r2SCAN run on Ca3NiPt8 (#166) finished: absorptive part ε2 of the interband dielectric function averaged from 800 to 2500 nm = 49
r2SCAN run on Ta2NiP (#11) finished: absorptive part ε2 of the interband dielectric function averaged from 800 to 2500 nm = 29